DFT results

| crystal | space group | system | method | remark | result |
|---|---|---|---|---|---|
| W-Mo compound WMo₄ | C2/m | (100) face, 12.9 Å film | DFT (PBE) | - | mean distance to the nearest neighbour 2.637 Å; distance between the film's outermost nuclei 11.26 Å; shortest distance between two atoms 2.558 Å |
| Ni-Ag compound NiAg₃ | Pm-3m | (111) face, 11.3 Å film | DFT (PBE) | doubtful | density of states within about 0.2 eV of the Fermi level 0.530 states/eV per atom |
| SmTe | P63/mmc | (10-10) surface, 7.6 Å film | DFT-LDA | - | density of states within about 0.2 eV of the Fermi level 5.175 states/eV per atom; spin polarisation near the Fermi level 99.30 %; largest spin moment on one atom 5.609 μB |
| In₂Hf₂O₇ (indium hafnium oxide) | C2/m | (010) face, 9.0 Å film | SevenNet-l3i5 (machine-learned potential) | - | surface energy 0.82 J/m² |
| AlInN₂ (aluminum indium nitride) | P3m1 | C_N (site 2 of 6), 1 in 24 | PBE+D3(BJ) | doubtful | net spin moment of the cell 0.376 μB; largest spin moment on one atom 0.095 μB |
| Ti-Ta-Al compound TiTaAl₆ | P4/mmm | W_Ta, 1 in 4 | LAK | - | density of states within about 0.4 eV of the Fermi level 0.257 states/eV per atom |
| ZnGeCl₆ | C2 | 2D form, 2 layers | rev-vdW-DF2 | - | cleavage energy 0.21 J/m² |
| Th-Hg compound ThHg₂ | P6₃/mmc | (11-20) face, 9.7 Å film | DFT (r2SCAN) | - | work function 4.10 eV |
| Cd₂SSe | P4/mmm | - | DFT (PBE) | doubtful | density of states within about 0.4 eV of the Fermi level 0.122 states/eV per atom |
| Pb₂HfTiO₆ (lead hafnium titanium oxide) | P4/mmm | - | DFT (PBEsol) | - | formation energy -2.51 eV per atom |
| SiCO₄(110) surface | C222₁ | 13.3 Å film | DFT (PBEsol) | - | computed band gap 2.90 eV |
| LuTiN2 | P4/mmm | (110) surface, 4.5 Å film | DFT (PBEsol) | - | density of states within about 0.2 eV of the Fermi level 0.504 states/eV per atom |
| In₂Ga₂AlAs₅ (indium gallium aluminum arsenide) | R3m | - | DFT (PBEsol) | without LO-TO splitting | highest zone-center phonon frequency 360 cm⁻¹ |
| Ca₂VN₃ (calcium vanadium nitride) | C2/c | - | DFT (PBEsol) | - | shortest distance between two atoms 1.740 Å |
| HfMoCN | P3m1 | neutral V_C, 36-atom cell | DFT (PBE) | - | mean outward shift of the defect site's first shell of neighbours 0.015 Å; largest shift of a host atom 0.144 Å |
| Ti-Nb-Ru compound TiNbRu₂ | Fm-3m | (110) face, 4.4 Å film | DFT (r2SCAN) | doubtful | density of states within about 0.2 eV of the Fermi level 0.810 states/eV per atom |
| K2Sn2AsSb | P3m1 | - | MACE-MPA-0+D3(BJ) (machine-learned potential) | - | volume 31.8 Å³ per atom |
| SeS(001) surface | P4/mmm | 8.2 Å film | DFT (r2SCAN) | - | work function 5.30 eV |
| InScZnO₄ (indium scandium zinc oxide) | R3m | (11-20) face, 3.4 Å film | DFT (PBE) | - | electron affinity 3.35 eV |
| Al₃P₂As(100) surface | Pmn2₁ | 3.9 Å film | r2SCAN+D3(BJ) | - | electron affinity 3.67 eV |
| hexagonal Y2O2S | P-3m1 | - | MACE-MPA-0 (machine-learned potential) | - | formation energy -3.29 eV per atom |
| MgZnO₂ (magnesium zinc oxide) | R-3m | (11-20) face, 7.6 Å film | hybrid DFT (HSE06) | - | electron affinity 3.39 eV |
| CuO (copper oxide) | P4₂/mmc | - | rev-vdW-DF2 | - | density of states within about 0.4 eV of the Fermi level 0.583 states/eV per atom |
| MoSeTe | R3m | 2D form, 4 layers | r2SCAN+rVV10 | doubtful | work function 5.58 eV |
| NbP (niobium phosphide) | I4₁md | neutral Nbᵢ, 36-atom cell, P-rich | DFT (PBEsol) | doubtful: it includes the strain energy of another functional's geometry | formation energy 7.84 eV |
| Ba₂OI₂ | Ibam | neutral V_O, 30-atom cell | r2SCAN+D4 | doubtful: the moment doesn't fit the electron count, so bands are partly filled on this k-mesh | net spin moment of the cell 0.980 μB; largest spin moment on one atom 0.025 μB |
| BaSrHf₂O₆ (barium strontium hafnium oxide) | I-42m | (100) face, 5.8 Å film | DFT (PBEsol) | - | ionization potential 4.96 eV |
| CsLiCl₂ (cesium lithium chloride) | P4/nmm | - | PET-OMat-S (machine-learned potential) | - | elastic constant C44 4.69 GPa; Poisson's ratio (Hill average) 0.329 |
| ZnCd₃O₄ (zinc cadmium oxide) | P-43m | neutral V_Zn, 32-atom cell, from the pure elements | DFT (PBE) | - | formation energy 5.54 eV |
| ZrTaC₂ (zirconium tantalum carbide) | P4/mmm | neutral Zr_Ta, 32-atom cell, from the pure elements | DFT (PBE) | - | formation energy -0.65 eV |
| zinc-blende SiSn(110) surface | - | 6.4 Å film, hydrogen-capped | HSE06@PBE | - | ionization potential 5.04 eV |
| ZnBi2O6 | Pmn21 | - | MACE-MPA-0+D3(BJ) (machine-learned potential) | - | formation energy -1.06 eV per atom |